| Crystal | Theory | Result |
|---|---|---|
| sample 2 of the contact of amorphous Co$_{0.50}$Si$_{0.50}$ on silicon with Si replaced by Sb at plane 5, site 1 (4 Si neighbours) | HSE06 (VASP, unrelaxed) | segregation energy from the bulk -0.586 eV; shift of the electron barrier -1.57 eV |
| Ga for Si in plane 3 (site 1, with 4 Si as neighbours) at a contact of amorphous Ti0.50Si0.50 on Si, wide sample 6 | r2SCAN (VASP, relaxed) | segregation energy from the bulk -0.441 eV; shift of the electron barrier 0.255 eV; volume added by the dopant 1.70 Å³ |
| Ga-for-Si substitution in layer 2 of a-Ti$_{0.62}$(Si,Ge)0.38/Si$_{0.5}$Ge$_{0.5}$ interface sample 3 (site 1, NN: 1 Ge + 3 Si) | HSE06 with spin–orbit coupling | segregation energy from the bulk -0.513 eV; shift of the electron barrier 0.104 eV |
| Al_Si in the film at the a-Ti$_{0.33}$(Si,Ge)0.67/Si$_{0.5}$Ge$_{0.5}$ interface (sample 4, site 7, neighbors: 4 Ti, 2 Ge, 2 Si) | r2SCAN (VASP, relaxed) | segregation energy from the bulk -0.683 eV; shift of the electron barrier -0.013 eV; volume added by the dopant 2.01 Å³ |
| S-for-Si substitution in layer 2 of a-Ti$_{0.50}$(Si,Ge)0.50/Si$_{0.5}$Ge$_{0.5}$ interface sample 10 (site 1, NN: 3 Ge + 1 Si) | HSE06 (VASP, unrelaxed) | segregation energy from the bulk -1.45 eV; shift of the electron barrier -0.344 eV |
| B in a void of the film (site 3, with 1 Ti, 2 Ge and 1 Si as neighbours) at a contact of amorphous Ti0.50(Si,Ge)0.50 on Si0.5Ge0.5, sample 4 | HSE06 with spin–orbit coupling | segregation energy from the bulk -0.912 eV; shift of the electron barrier 0.187 eV |
| sample 3 of the contact of amorphous Ti$_{0.50}$Si$_{0.50}$ on silicon with Si replaced by In at plane 5, site 1 (4 Si neighbours) | r2SCAN (VASP, relaxed, spin orbit: False) | segregation energy from the bulk -0.625 eV; shift of the electron barrier 0.856 eV; volume added by the dopant 7.01 Å³ |
| Sb dopant occupying Si site 1 in plane 1 of an amorphous Ti$_{0.50}$Si$_{0.50}$ contact to Si (1 Ti and 4 Si nearest neighbors, sample 23) | PET-MAD (a learned potential, unrelaxed) | segregation energy from the bulk -0.181 eV |
| Se dopant occupying Si site 1 in plane 1 of an amorphous Ti$_{0.33}$Si$_{0.67}$ contact to Si (2 Ti and 3 Si nearest neighbors, sample 1) | r2SCAN (VASP, relaxed) | segregation energy from the bulk -1.20 eV; shift of the electron barrier -0.233 eV; volume added by the dopant 4.65 Å³ |
| Al_Si defect with 1 Ti and 4 Si in its coordination shell at site 5 in plane 1 of the Si/a-Ti$_{0.50}$Si$_{0.50}$ junction (wide sample 6) | r2SCAN (our DFT code, on VASP's structure) | segregation energy from the bulk -1.14 eV; shift of the electron barrier 0.0677 eV |
| S for Si in plane 1 (site 7, with 4 Ti and 3 Si as neighbours) at a contact of amorphous Ti0.50Si0.50 on Si, wide sample 2 | r2SCAN (VASP, unrelaxed) | segregation energy from the bulk -0.852 eV; shift of the electron barrier 0.00107 eV |
| P-for-Si substitution in layer 3 of a-Ti$_{0.62}$(Si,Ge)0.38/Si$_{0.5}$Ge$_{0.5}$ interface sample 1 (site 2, NN: 2 Ge + 2 Si) | r2SCAN (VASP, unrelaxed) | segregation energy from the bulk -0.714 eV; shift of the electron barrier -0.517 eV |
| B-for-Si substitution at plane 3, site 1 (4-fold coordinated by Si) in wide sample 1 of the a-Ti$_{0.50}$Si$_{0.50}$-on-Si contact | r2SCAN (VASP, relaxed) | segregation energy from the bulk -0.901 eV; shift of the electron barrier 0.158 eV; volume added by the dopant -10.0 Å³ |
| Sb for Ge in plane 5 (site 3, with 2 Ge and 2 Si as neighbours) at a contact of amorphous Ti0.50(Si,Ge)0.50 on Si0.5Ge0.5, sample 2 | r2SCAN (VASP, relaxed, spin orbit: False) | segregation energy from the bulk -0.25 eV; shift of the electron barrier -0.676 eV; volume added by the dopant 8.78 Å³ |
| sample 3 of the contact of amorphous Ti$_{0.50}$Si$_{0.50}$ on silicon with Si replaced by Sn at plane 3, site 1 (4 Si neighbours) | r2SCAN (VASP, relaxed, force limit: 0.02, k points: 4, spin orbit: False) | segregation energy from the bulk 0.0629 eV; shift of the electron barrier -0.0331 eV; volume added by the dopant 9.99 Å³ |